triple perovskite Ba₃CoNb₂O₉ (double counting: following, kelvin: 600) was studied in r2SCAN+DMFT at 600 K, where its magnetic-ion contribution to the states at the poorer edge of the DMFT gap (0 if there is no gap or a wide band sets it) equals 7 %.

Within r2SCAN+DMFT at 600 K with a fixed double counting, Co₂TiGe in Fm3̄m, cubic (double counting: fixed, kelvin: 600) is found to have a magnetic-ion contribution to the states at the poorer edge of the DMFT gap (0 if there is no gap or a wide band sets it) of 0.00 %.

MgMo₂O₄ in Fd3̄m, cubic (double counting: following, kelvin: 600) was studied in r2SCAN+DMFT at 600 K, where its magnetic-ion contribution to the states at the poorer edge of the DMFT gap (0 if there is no gap or a wide band sets it) equals 0.00 %.

Ni₇Pt₃ in Pmm2, orthorhombic (double counting: fixed, kelvin: 600) was studied in r2SCAN+DMFT at 600 K with a fixed double counting, where its magnetic-ion contribution to the states at the poorer edge of the DMFT gap (0 if there is no gap or a wide band sets it) equals 0.00 %.

Within r2SCAN+DMFT at 600 K with a fixed double counting, Mn₃C₂ in R3̄c, rhombohedral (double counting: fixed, kelvin: 600) is found to have a magnetic-ion contribution to the states at the poorer edge of the DMFT gap (0 if there is no gap or a wide band sets it) of 0.00 %.

Within r2SCAN+DMFT at 600 K with a fixed double counting, Fe3Pd in Fm-3m (double counting: fixed, kelvin: 600) is found to have a magnetic-ion contribution to the states at the poorer edge of the DMFT gap (0 if there is no gap or a wide band sets it) of 0.00 %.

NbMn2 in P63/mmc (double counting: fixed, kelvin: 600) was studied in r2SCAN+DMFT at 600 K with a fixed double counting, where its magnetic-ion contribution to the states at the poorer edge of the DMFT gap (0 if there is no gap or a wide band sets it) equals 0.00 %.

CoNiSi in Pnma, orthorhombic (double counting: fixed, kelvin: 600) was studied in r2SCAN+DMFT at 600 K with a fixed double counting, where its magnetic-ion contribution to the states at the poorer edge of the DMFT gap (0 if there is no gap or a wide band sets it) equals 0.00 %.

Within r2SCAN+DMFT at 600 K, CaCu₃Ti₄O₁₂ in Im3̄, cubic (double counting: following, kelvin: 600) is found to have a magnetic-ion contribution to the states at the poorer edge of the DMFT gap (0 if there is no gap or a wide band sets it) of 39 %.

Within r2SCAN+DMFT at 600 K with a fixed double counting, NbFe₆Ge₆ in P6/mmm, hexagonal (double counting: fixed, kelvin: 600) is found to have a magnetic-ion contribution to the states at the poorer edge of the DMFT gap (0 if there is no gap or a wide band sets it) of 0.00 %.

Within r2SCAN+DMFT at 600 K with a fixed double counting, YCo₃Ni₂ in P6/mmm, hexagonal (double counting: fixed, kelvin: 600) is found to have a magnetic-ion contribution to the states at the poorer edge of the DMFT gap (0 if there is no gap or a wide band sets it) of 0.00 %.

Within r2SCAN+DMFT at 600 K with a fixed double counting, Mn3CoSi4 in R3 (double counting: fixed, kelvin: 600) is found to have a magnetic-ion contribution to the states at the poorer edge of the DMFT gap (0 if there is no gap or a wide band sets it) of 0.00 %.

Within r2SCAN+DMFT at 600 K with a fixed double counting, Ni₂PtGa in P4/mmm, tetragonal (double counting: fixed, kelvin: 600) is found to have a magnetic-ion contribution to the states at the poorer edge of the DMFT gap (0 if there is no gap or a wide band sets it) of 0.00 %.

Within r2SCAN+DMFT at 600 K with a fixed double counting, Fe7Ir in Im-3m (double counting: fixed, kelvin: 600) is found to have a magnetic-ion contribution to the states at the poorer edge of the DMFT gap (0 if there is no gap or a wide band sets it) of 0.00 %.

MnSn₂ in I4/mcm, tetragonal (double counting: fixed, kelvin: 600) was studied in r2SCAN+DMFT at 600 K with a fixed double counting, where its magnetic-ion contribution to the states at the poorer edge of the DMFT gap (0 if there is no gap or a wide band sets it) equals 0.00 %.

Sc2Fe3Si in P63/mmc (double counting: fixed, kelvin: 600) was studied in r2SCAN+DMFT at 600 K with a fixed double counting, where its magnetic-ion contribution to the states at the poorer edge of the DMFT gap (0 if there is no gap or a wide band sets it) equals 0.00 %.

Heusler Rh₂MnSn in Fm3̄m, cubic (double counting: fixed, kelvin: 600) was studied in r2SCAN+DMFT at 600 K with a fixed double counting, where its magnetic-ion contribution to the states at the poorer edge of the DMFT gap (0 if there is no gap or a wide band sets it) equals 0.00 %.

Within r2SCAN+DMFT at 600 K, Mn₂VGe in Fm3̄m, cubic (double counting: following, kelvin: 600) is found to have a magnetic-ion contribution to the states at the poorer edge of the DMFT gap (0 if there is no gap or a wide band sets it) of 0.00 %.

HgCrTeO₆ in C2/c, monoclinic (double counting: following, kelvin: 600) was studied in r2SCAN+DMFT at 600 K, where its magnetic-ion contribution to the states at the poorer edge of the DMFT gap (0 if there is no gap or a wide band sets it) equals 68 %.

Co2ZrAl in Fm-3m (double counting: fixed, kelvin: 600) was studied in r2SCAN+DMFT at 600 K with a fixed double counting, where its magnetic-ion contribution to the states at the poorer edge of the DMFT gap (0 if there is no gap or a wide band sets it) equals 0.00 %.

L10 FePd (double counting: fixed, kelvin: 600) was studied in r2SCAN+DMFT at 600 K with a fixed double counting, where its magnetic-ion contribution to the states at the poorer edge of the DMFT gap (0 if there is no gap or a wide band sets it) equals 0.00 %.

FeWN₂ in P6₃/mmc, hexagonal (double counting: following, kelvin: 600) was studied in PBEsol+DMFT at 600 K, where its magnetic-ion contribution to the states at the poorer edge of the DMFT gap (0 if there is no gap or a wide band sets it) equals 68 %.

Mn₃Pd₅ in Cmmm, orthorhombic (double counting: fixed, kelvin: 600) was studied in r2SCAN+DMFT at 600 K with a fixed double counting, where its magnetic-ion contribution to the states at the poorer edge of the DMFT gap (0 if there is no gap or a wide band sets it) equals 0.00 %.

Ni₂Pd in I4/mmm, tetragonal (double counting: fixed, kelvin: 600) was studied in r2SCAN+DMFT at 600 K with a fixed double counting, where its magnetic-ion contribution to the states at the poorer edge of the DMFT gap (0 if there is no gap or a wide band sets it) equals 0.00 %.